DFT results

When GeBi2Te4 [R3m] is calculated with vdW-DF-cx, the calculated largest E_g near the Fermi energy is 0.390 eV and the calculated ε(lowest unoccupied) − ε(highest occupied) is 0.390 eV. As measured, GeBi2Te4 (R-3m) has a band gap of 0.18 eV.
We ran r2SCAN+D3(BJ)-ATM on AlAs₂Ga₃PSb [P1] and found that its calculated largest E_g near the Fermi energy is 0.844 eV and its calculated ε(lowest unoccupied) − ε(highest occupied) is 0.844 eV.